Simulation summary

Q: What does LAK on r2SCAN geometries give for an In atom (bonded to 5 O; to 6 O without the defect; 2.56 Å from the defect) at an O vacancy (charge +2; the missing O was bonded to 1 In and 3 Zn; nearest metals Zn at 2.0 Å, Zn at 2.2 Å, Zn at 2.5 Å, In at 2.6 Å and In at 3.3 Å) in amorphous In-Zn oxide (In:Zn = 1:5) (remark: such values missed their lab check, which had only other elements; a learned potential made the glass; the sign means little, as η is near 1)?
A: The C_Q(¹¹⁵In) is -149 MHz.

Q: What does r2SCAN + one-dimensional multiphonon theory with HSE06 coupling give for N on O's site in HfZrO4 [Pc] (on the O site with 2 Hf + 1 Zr neighbours at a mean 2.11 Å, net spin 1 μB at charge 0 and 0 μB at charge -1, in a metastable form at charge -1) (remark: one charge is never the lowest (negative U); such values missed their lab check badly, and real capture can be far faster)?
A: The σ_n(T = 300 K) for direct multiphonon capture of an electron at a defect of charge 0 is 2.2e-22 cm².

Task: estimate the optB88-vdW//rev-vdW-DF2 result for Cl–H bond cleavage in HCl* on Si-terminated Mo3Si(110) precovered to 11.8 N per nm² (in-plane cell area 1.35 nm²) (remark: the same calculation in rev-vdW-DF2 missed its lab check on clean surfaces' barriers; the layer has a lower arrangement that the search missed; the surface itself rearranges; counts from the reactant's rearranged layer; the top may be too high, as its layer is in a higher form than the reactant's; may include a further rebuilding of the surface; the barrier may be far too high, as the top wasn't joined to the reactant; any barrier to entering the layer is left out; no saddle, as the path falls straight to the products).
Answer: highest energy on the proposed pathway, relative to the vapor-phase reactant 0.26 eV

Task: estimate the PBEsol + Landauer transport result for Ru at the Σ3 (112)[1-10] symmetric tilt grain boundary (coherent twin) in bcc W (substituting for W, 8.13 solute atoms per nm²) (remark: the same calculation in r2SCAN missed its lab check on pure metals' clean boundaries; the solute changed the boundary's structure; the functionals differ widely on the added resistance; may not be converged).
Answer: change in specific resistance relative to the clean grain boundary 0.17 fΩ m², resistance–area product (RA) 1.13 fΩ m², mean probability of electron backscattering at the interface 51.1 % and Landauer conductance divided by cross-sectional area 0.4508 ×10¹⁵ S/m²

Task: estimate the HSE06-D3(BJ)//r2SCAN+rVV10 result for the reaction O-H* + O-Ti(OEt)3* → (O)2Ti(OEt)2* + EtOH (later ligand exchange; following O-H* + Ti(OEt)4 → O-Ti(OEt)3* + EtOH; the grafted Ti is bonded to one O of the surface) on amorphous SiO2 with 4.1 OH per nm² (1.45 nm² cell) (remark: not checked against measurements; may be largely strain; one patch of a glass that a learned potential made).
Answer: E(separated products) − E(initial state) 1.17 eV, reaction energy with the products still adsorbed 0.23 eV and desorption energy E_des of the gaseous product 0.94 eV

Task: estimate the HSE06-D3(BJ)//r2SCAN+rVV10 result for the etch step (*Ge)2(*GeH)Ge(SH) + HCl(g) → (*Ge)2(*GeH)GeCl + H2S(g) (HCl replacing SH) on Ge(100)-(2×1), with one SH and one H on each dimer, and every SH on the same side of the row (at the Ge that starts bonded to S at 2.27, Ge at 2.45, Ge at 2.46 and Ge at 2.51 Å, whose 2.27 Å bond breaks, 1.28 nm² cell) (remark: its k-points omit Γ, so the gap may be too wide).
Answer: theoretical HOMO–LUMO gap of the thin slab before the step, including surface states 1.73 eV, E_HOMO − E_vac of the slab before reaction -5.61 eV, position of the slab's lowest empty level prior to reaction, with the vacuum level set to zero -3.87 eV, theoretical energy gap E_g of the thin slab with its surface states at the transition state 1.55 eV, theoretical gap between the highest occupied and lowest unoccupied levels of the thin slab, surface states included, after the step and loss of any gaseous product 1.75 eV and highest occupied eigenvalue of the reacted slab, referenced to the vacuum level, with no gas-phase products present -5.70 eV

Task: estimate the LAK on r2SCAN geometries result for an O atom (bonded to 3 In and 1 Zn; 3.54 Å from the defect) at an O vacancy with one H 2.0 Å away (charge -1; as H on metal; the missing O was bonded to 3 In; the metals nearest to the vacant site are In at 1.7 Å, In at 1.7 Å, In at 2.2 Å, Ga at 3.6 Å and Ga at 3.6 Å) in amorphous In-Ga-Zn oxide (In:Ga:Zn = 3:1:2) (remark: such values missed their lab check; a learned potential made the glass; metals trap two of the electrons, and in HSE06 such forms are almost never as stable as charge +1).
Answer: ¹⁷O quadrupole coupling C_Q (eQV_zz/h) -1.54 MHz

Q: What does DD-PBE0 on HSE06 geometries give for Ca on the Ga site paired with a H interstitial (Ca_Ga–H_i) in wurtzite gallium nitride (charge +1, spin 1/2, about C1 symmetry, nucleus: Ga with 4 N at 1.92 to 1.96 Å, 1.96 Å from the atom with the most spin) (remark: the isotropic part lacks core polarization)?
A: The ⁶⁹Ga isotropic hyperfine coupling is -101 MHz and the ⁶⁹Ga anisotropic hyperfine parameter b (A∥ = a + 2b) is 2.45 MHz.

Task: estimate the RPBE//rev-vdW-DF2 result for the reaction 32/5 Ti5Si3(s) + TiCpCl3(g) → 24/5 Ti5Si4(s) + 3/2 TiCl2(s) + 5/2 TiH2(s) + 5 TiC(s) (remark: this method missed its lab check, putting depositions too far uphill).
Answer: reaction energy from total electronic energies -4.80 eV, Gibbs free energy of reaction at 200 °C and 1 bar partial pressure of each gas -3.56 eV, Gibbs free energy of reaction at 300 °C and 1 bar partial pressure of each gas -3.21 eV and Gibbs free energy of reaction at 400 °C and 1 bar partial pressure of each gas -2.85 eV

Q: What does PBEsol ΔSCF on r2SCAN+rVV10 geometries give for a surface Ti atom (bonded to 5 N, and to C of the adsorbate; 0.1 Å above the adsorbate-free surface's top heavy atom; one of 2 alike) beside the adsorbed product of the step InMe2* → InMe* + Me* (earlier: InMe3 dissociates at its bond to Me) on clean TiN(100) (θ = 0.86 nm⁻²) (remark: its lab check passed, but had no case like this; the program warned about the relaxation's electronic state; its calibration, in a metal, may not carry over; the product may have lower forms)?
A: The Ti 2p3/2 core-level binding energy (CLBE, Fermi-level reference, aligned to one measured peak) is 455.05 eV.

Task: estimate the HSE06 result for F on O's site next to Si on Hf's site in HfO2 [Pca21] (charge 0, spin 1/2, on the O site with 3 Hf at a mean 2.10 Å, about C1 symmetry, nucleus: O with 3 Hf at 2.09 to 2.16 Å, 2.51 Å from the atom with the most spin) (remark: this charge is never the stable one; the electron may be partly the host's own).
Answer: local p-channel spin population (PAW-sphere projection) 0.022 electrons

Q: What does HSE06 give for F on the O site paired with P on the Si site (FO–PSi) in zircon-type hafnium silicate (+1 charge state, S = 1/2, symmetry close to Cs) (remark: this charge is never the stable one)?
A: The total spin-up minus spin-down population of the F atoms is 0.00 electrons, the total spin-up minus spin-down population of the Hf atoms is 0.02 electrons, the total spin-up minus spin-down population of the O atoms is 0.45 electrons, the total spin-up minus spin-down population of the P atoms is 0.50 electrons and the total spin-up minus spin-down population of the Si atoms is 0.02 electrons.

Q: What does RPBE//rev-vdW-DF2 give for H abstraction from adsorbed Mo((CH3)3CN)2(N(CH3)2)2, giving Mo((CH3)3CN)2(CH3NCH2)(N(CH3)2)* and H*, on Mo(110) at a CN precoverage of 4.6 nm⁻² (in-plane cell area 1.75 nm²) (remark: the surface itself rearranges; the layer rearranges into a higher form than its reference, and a lower one may exist; the clean surface's cell may differ in width)?
A: The ΔΔE_TS (covered − clean, each vs. gas phase) is 3.17 eV.

Q: What does r2SCAN+rVV10 give for Bi adatom on a free-standing 1T-SnS2 monolayer with a nearest-neighbour S divacancy across the layer, one vacancy in the top and one in the bottom face (transition state for permeation through the layer)?
A: The closest Bi–S distance is 2.84 Å.

Task: estimate the HSE06 result for Cr on the Al site (CrAl) in YAG (YAG) [Ia-3d] (site 16a, first coordination shell 6 × O, average site–O distance 1.92 Å) (remark: this method missed its lab check on levels).
Answer: E_ZPL (electron capture, initial charge +1) 4.68 eV, d_FC (electron capture, initial charge state +1) 1.06 eV, mean energy of the phonons coupled to electron capture by a center of charge +1 88 meV, lower bound on the HR factor for electron capture at charge +1 12.0, classical electron capture barrier for charge state +1 3.08 eV and PL peak position for radiative electron capture by the +1 charge state 3.61 eV

Task: estimate the HSE06 result for Nb on the Zn site (NbZn) in cubic Zn4SeS3 [P-43m] (ordered phase of the alloy).
Answer: 300 K emission peak width (FWHM) for capture of a CBM electron by the +2 charge state 0.34 eV

Q: What does DD-PBE0 on r2SCAN geometries give for an extra Ru atom in amorphous SnO2 (charge +4, mean over cells) (remark: not checked against measurements; a learned potential made the glass; charge or spin leaves the guest in some cells; an electronic state is unsure; a saddle is unconfirmed; a lower path may be missing)?
A: The E_m for migration 10 Å away from the lowest-energy site is 8.19 eV.

Task: estimate the HSE06 result for a Ge dangling bond (backed by three O) with added NH2 near the interface of GeO2 on Ge(001) (a-GeO2 side of interface 2, d = 3.6 Å) (remark: one site in one model; a nearby site is lower; a lower state of another sort isn't counted; the site was built around H, so may be tight; a lower structure may be missing; not checked against measurements).
Answer: energy released on binding a free NH2 radical (positive if bound), charge 0 throughout 3.56 eV and binding energy of NH2 relative to the free radical (positive = bound), Fermi energy at the Ge gap centre 3.56 eV

Task: estimate the r²SCAN result for an In atom (with a share of the trapped electrons; neighbours O at 2.18, 2.20, 2.28, 2.45 and 2.45 Å; nearest metal Ga at 2.65 Å; 4.14 Å from the defect) at interstitial H (charge -1; as a hydroxyl; nearest metals Ga at 2.4 Å, Zn at 2.6 Å, In at 2.8 Å, Ga at 3.0 Å and Ga at 3.1 Å) in In-Ga-Zn oxide (amorphous, 2:3:1 metal atomic ratio) (remark: a learned potential made the glass; metals trap two of the electrons, and in HSE06 such forms are almost never as stable as charge +1; includes a lasting rearrangement of the glass).
Answer: n_s(defect) − n_s(no defect) within the same atom's sphere 0.11

Q: What does LC-ωPBE-D3(BJ)/SMD//B3LYP-D4 give for the aqueous cleavage of the Si-O bond of Si(OH)2F-OSiH3 (a cluster model of SiO2) by H3PO4 with H3O⁺ (3 further explicit waters, etchant at 1 mol/L, its parts already together, associative path) (remark: this method missed its lab check; the change with temperature is unreliable)?
A: The per-bond log10 TST rate (rate in s⁻¹) for 1 M preassociated etchant at T = 80 °C is 0.8 and the per-bond log10 TST rate (rate in s⁻¹) for 1 M preassociated etchant at T = 160 °C is 0.9.

Q: What does r2SCAN+rVV10 give for rhenium cluster (n = 3) on a bare TiC(100) substrate (most favorable lying-down configuration)?
A: The shortest Re-Re distance in the cluster is 2.30 Å, the shortest interatomic distance to C in the surface is 1.91 Å, the Σq_Bader over the cluster atoms is 0.30 e, the net Hirshfeld spin moment of the cluster is 1.0 Bohr magnetons and the adhesion energy of the cluster to the support, without cluster relaxation energy (positive = attractive) is 9.82 eV.

Task: estimate the rev-vdW-DF2 result for an ordered monolayer of the alcohol C4H10O (R-OH → RO* + H*, R = butyl, H* on a surface anion) on clean AlN(10-10) surface (remark: not checked against measurements; a small difference, which magnifies errors).
Answer: ΔE_rxn per additional molecule for a coverage change from 2.59 to 3.24 nm⁻² (exothermic if negative) -4.1 eV and ΔE_rxn per additional molecule for a coverage change from 3.24 to 4.32 nm⁻² (exothermic if negative) -2.7 eV

Q: What does ωB97M-V//ωB97X-D3(BJ) give for the gas-phase protolysis Pt(CH3)3Cp + HI → Pt(CH3)2CpI + CH4 (remark: this method missed its lab check on transition metals' reaction enthalpies)?
A: The reaction enthalpy ΔH_r (298 K) is -114.3 kJ/mol, the free enthalpy of reaction Δ_rG at 100 °C and 1 bar is -105.9 kJ/mol, the free enthalpy of reaction Δ_rG at 200 °C and 1 bar is -103.7 kJ/mol, the free enthalpy of reaction Δ_rG at 300 °C and 1 bar is -101.5 kJ/mol and the free enthalpy of reaction Δ_rG at 400 °C and 1 bar is -99.2 kJ/mol.

Q: What does r2SCAN ΔSCF on r2SCAN+rVV10 geometries give for a surface Ti atom (bonded to 5 O, and to O of the adsorbate; 2.5 Å below the adsorbate-free surface's top heavy atom) beside intact adsorbed HCOOH on chlorinated rutile TiO2(110), with 2.6 terminal Cl and 2.6 bridging Cl per nm² (θ = 0.87 nm⁻²) (remark: its lab check passed, but had no case like this; the substrate's Ti line converged slowly; less sure for a transition metal in a compound)?
A: The initial-state contribution to the Ti 2p3/2 core-level shift relative to the substrate peak is 0.13 eV.

Q: What does r2SCAN+rVV10 give for the reaction W-O + H2O → W-OH + H-O of one molecule with one W-O bond in WO3 (amorphous) (single reaction site picked for a low TS: breaking bond 1.76 Å, first shell of attacked W 5 O, first shell of leaving O 2 W, angle at leaving atom 126°) (remark: this method missed its lab check on reaction energies; a learned potential made the glass; other bonds change too; its cells are open ones, with large voids; the search is unsure in glasses with a metal)?
A: The E(product) − E(empty glass) − E(free molecule) is -1.19 eV.

Task: estimate the PBE0-D3(BJ)/SMD//B3LYP-D4 with no outer waters result for the ligand substitution [Hf(OH)2(H2O)6]²⁺ + C10H16N2O8 ⇄ [Hf(C10H14N2O8)(H2O)2]²⁺ + 6 H2O in aqueous medium (ligand, in any protonation state: ethylenediaminetetraacetate) (remark: not checked against measurements, and ωB97M-V/SMD's mean absolute error on binding constants is 9.3 log units).
Answer: log_10 K (25 °C) 22.9

Task: estimate the LAK on r2SCAN geometries result for a metal with a share of the trapped electrons at interstitial H (charge -1; with two electrons trapped on metals) in non-crystalline Ga-Zn oxide of metal composition Ga:Zn = 2:1 (remark: such values missed their lab check; a learned potential made the glass; some sites aren't minima in HSE06; most sites include a lasting rearrangement of the glass).
Answer: magnitude of the ⁷¹Ga quadrupole coupling constant C_Q, averaged over 39 sites where the metal is Ga 27.8 MHz, smallest magnitude of the ⁷¹Ga quadrupole coupling constant C_Q over 39 sites where the metal is Ga 12.9 MHz, upper end of the range of unsigned ⁷¹Ga quadrupole couplings C_Q at 39 such gallium sites 51.9 MHz, 1σ variability of the ⁷¹Ga QCC magnitude (C_Q) among 39 Ga sites 8.8 MHz, mean ⁷¹Ga NQCC magnitude C_Q, averaged over the 34 sites bonded to 3 O 26.7 MHz and mean ⁷¹Ga NQCC magnitude C_Q, averaged over the 3 sites bonded to 4 O 26.7 MHz

Task: estimate the rev-vdW-DF2 result for isolated Cl_ad on θ-TaN(0001) (clean, Ta termination).
Answer: shortest adatom–Ta bond length at the saddle point of the hop with the lowest activation energy 2.48 Å, height above the topmost atom of the clean surface at the saddle point of the lowest-barrier hop 1.99 Å, net atomic charge from Bader analysis at the saddle of the easiest hop -0.65 e and adatom spin moment magnitude (Hirshfeld) at the lowest-barrier hopping saddle point 0.00 Bohr magnetons

Q: What does PW6B95-D3(BJ) on a saddle from the learned potential OrbMol-v2 give for the gas-phase reaction CoCp(CO) + Si(OH)3(Si(OH)3) → Co(Si(OH)3)2Cp(CO) (second reactant: a molecular model of an oxygen vacancy, which is an Si-Si bond; surface modeled: silica) (remark: not checked against measurements; DFT didn't confirm this saddle)?
A: The electronic energy of the step 2 of 2 transition state on the triplet surface relative to separated reactants is -23.5 kJ/mol.

Task: estimate the ωB97M-V/SMD//B3LYP-D4 result for aqueous-phase scission of the gallium–antimony bond in GaCl2(H2O)-SbH2 (a molecular model for GaSb) by H3PO4 (microsolvated by 3 extra waters, 1 mol/L etchant, metal binds the entering ligand first) (remark: this method missed its lab check; includes the metal's uptake of water; the metal may hold too few waters).
Answer: electronic energy ΔE of the prereaction complex referenced to the free reactants -58.3 kJ/mol, electronic energy of the first transition state relative to the separated reactants (Ga-O forms, Ga-O breaks and 2 H transfers) -18.2 kJ/mol, ΔE_elec of Int1 (incoming non-aqua ligand coordinated to the metal, bond not yet cleaved) relative to infinitely separated reactants -78.4 kJ/mol, electronic energy of TS2 (2 H transfers) relative to the separated reactants 11.9 kJ/mol, electronic energy change from separated reactants to the second intermediate, in which the metal has gained a ligand other than water and the bond is still intact -28.1 kJ/mol and electronic energy of the third transition state relative to the separated reactants (Ga-O forms and Ga-Sb breaks) -10.2 kJ/mol

Q: What does r²SCAN give for the 3C polytype of SiC (F-43m) with lead substituting for 6.25% of the silicon at a dopant density of 3.0×10²¹ cm⁻³ (neutral dopants in a periodic supercell, undoped r2SCAN lattice parameters, without SOC) (remark: not checked against measurements)?
A: The valence-band shift ΔE_v relative to the undoped crystal, aligned at the host cores is 0.046 eV, the Bloch spectral weight of the VB edge is 81 %, the VBM weight on Pb is 6.3 %, the E_C(doped) − E_C(undoped) with the host cores aligned is 0.123 eV, the Bloch spectral weight of the CB edge is 91 % and the Pb character of the CBM is 6.2 %.

Q: What does PBEsol give for a random distribution of S on the N sublattice of cubic zirconium nitride (ZrN) [Fm-3m] (concentration 6% on the nitrogen sublattice, 2.9 per 100 sites overall)?
A: The r.m.s. atomic displacement √⟨u²⟩ relative to the lattice sites is 0.08 Å and the peak principal strain w.r.t. the perfect crystal of equal volume, any cell, error up to 2 percentage points is 0.3 %.